formula, space group, theory, B_0 [GPa]
ZrMn2Ru3, P-3m1, DFT-r2SCAN, 158
K2Nb4O11, "P-1, #2", DFT-r2SCAN, 169
BiZn2Mn2GaTe4, Pmn21, r2SCAN+rVV10, 46
Cr2Cd2C, "P-3m1, #164", DFT-r2SCAN, 101
Ba2Ni2CuN2, "C2/c, #15", DFT-PBEsol, 78
Zn9Be2Mn2As2Te10, "P3m1, #156", r2SCAN+rVV10, 55
Ti2RuCu2, I4/mmm, DFT (LDA), 204
Ca2Mg2Cd2NiO7, "R-3m, #166", DFT-r2SCAN, 148